Calculated properties

Crystal  Symmetry  Functional  Result
Mg$_{2}$InSbN$_{4}$  No. 31  r2SCAN  volume per atom 14 Å³ per atom
Cs2SrBr2Cl2  I4/mmm  r2SCAN  E$_{form}$ -2.4 eV/atom
HfCoP  No. 62  r2SCAN  E$_{form}$ -1.1 eV/atom
Rb$_{2}$PoCl$_{6}$  No. 84  r2SCAN+rVV10  net magnetization 0.0 μB per atom
LuCoO$_{3}$ perovskite  -  PBE  E$_{form}$ -2.2 eV/atom
Ca$_{2}$Cl$_{3}$F  No. 132  r2SCAN  ion-clamped dielectric constant (r²SCAN) 2.85
Ca$_{3}$NbBi$_{5}$  No. 193  r2SCAN  E$_{form}$ -0.6 eV/atom
Y$_{2}$Pt$_{2}$AgPb$_{2}$  No. 115  r2SCAN  calculated bandgap energy 0.0 eV
Ba(N$_{3}$)$_{2}$  No. 11  HSE06  calculated bandgap energy 5.1 eV
Y2BrCl5  P21/m  HSE06  calculated minimum direct band gap 4.88 eV
BiPoF  No. 160  r2SCAN+rVV10  E$_{form}$ -1.1 eV/atom
LaIrGe  No. 109  PBE  ρ 9.73 g/cm³; energy relative to the most stable decomposition products -18 meV per atom; cohesion energy 5.93 eV/atom; density of states at the Fermi energy 0.46 per eV per atom